Computed values

Cu diffusion in fcc Al (bulk) was studied in RPBE (remark: the same calculation in r2SCAN missed its lab check), where its energy barrier for migration of the pair formed by Cu on an Al site and an Al vacancy equals 0.51 eV.